monoclinic hafnium oxide, complex of tantalum incorporated on the hafnium sublattice and lanthanum incorporated on the hafnium sublattice, charge +1, spin 1/2, about C1 symmetry, nucleus: Hf with 7 O at 2.02 to 2.23 Å, 3.12 Å from the atom with the most spin by r2SCAN on HSE06 geometries (remark: the isotropic part lacks core polarization) → isotropic ¹⁷⁷Hf hyperfine coupling a -8.05 MHz, axial ¹⁷⁷Hf hyperfine coupling b (A∥ = a + 2b) -0.38 MHz